First-principles data

Formula & Symmetry & Case & Theory & Remark & Result \\
\hline
ZnBr2 & I41/acd & In on Zn's site, in the growth that favours it most & r2SCAN+rVV10 with HSE06 band edges & - & charge-state +1 formation energy (E$_F$ at the VB maximum) -1.67 eV; charge-state 0 formation energy (E$_F$ at the VB maximum) 1.14 eV; charge-state -1 formation energy (E$_F$ at the VB maximum) 4.30 eV \\
MgGa2V3O8 & C2/m & (110) surface, ending in V over Ga, from the bulk band edges & DFT-HSE06 & - & ionization potential (IP) 4.67 eV \\
Ga$_3$AlP$_4$ & P-43m & Al vacancy, in the growth regime where the defect forms most readily & r2SCAN with HSE06 band edges & - & charge-state +3 formation energy (E$_F$ at the VB maximum) 1.33 eV; charge-state +2 formation energy (E$_F$ at the VB maximum) 2.13 eV; charge-state +1 formation energy (E$_F$ at the VB maximum) 2.41 eV; charge-state 0 formation energy (E$_F$ at the VB maximum) 3.87 eV; charge-state -1 formation energy (E$_F$ at the VB maximum) 4.44 eV; charge-state -2 formation energy (E$_F$ at the VB maximum) 5.53 eV \\
Ca$_3$Al$_2$Ge$_2$ & Immm & neutral Ca vacancy, 4j site at (0.5, 0, 0.19), Ca-rich conditions & DFT-r2SCAN & - & unrelaxed E$_{form}$ 2.61 eV \\
Cu2Zn0.25Fe0.75GeSe4 & I-42m & random alloy & DFT-r2SCAN & - & average volume per atom 21.6 Å3/atom \\
Mg$_8$Rh$_2$Pd & C2/m & (11-1) face, terminated by Mg over Mg and Mg & DFT-r2SCAN & - & direction-averaged surface stress (tensile positive) 1.2 N/m \\
InGaZnO4 & - & Ca migration by the interstitial mechanism, ordered crystalline, charge +2 & CCSD(T) embedded in RPA+ & this method missed its lab check & migration energy E$_m$ parallel to [0 1 0] 1.45 eV \\
Ti$_2$Ru$_3$As$_2$ & R3m & (01-12) face, terminated by Ru over 2 Ti, from the bulk band edges & DFT-r2SCAN & - & conduction band minimum below the vacuum level 3.37 eV \\
monoclinic HfO$_2$ & P2$_1$/c & C substitutional on O adjacent to a W substitutional on Hf & DFT-r2SCAN & the host may rearrange around C_O–W_Hf(+4); C_O–W_Hf can rearrange into a lower defect & charge-state transition level (+4/+2) referenced to the VBM 1.37 eV \\
Ba$_2$CuWO$_6$ & I4/mmm & (001) face, terminated by half a layer of Ba over O, from the bulk band edges & DFT-r2SCAN & - & conduction band minimum below the vacuum level 1.84 eV \\
Cu$_2$MgSiS$_4$ & I-42m & N substitutional on S & DD-RSH-CAM & further charges may be stable & charge-state transition level (0/-1) referenced to the VBM 1.58 eV; charge-state transition level (0/-1) under the CBM 2.16 eV \\
CdZn$_4$S$_5$ & P3m1 & Li substitutional on Cd, Wyckoff site 1a, (x, y, z) = (0, 0, 0.21), atomic chemical potentials minimizing the defect formation energy & r2SCAN with HSE06 band edges & further charges may be stable & charge-state +1 formation energy (E$_F$ at the VB maximum) 0.93 eV; charge-state -1 formation energy (E$_F$ at the VB maximum) 0.81 eV \\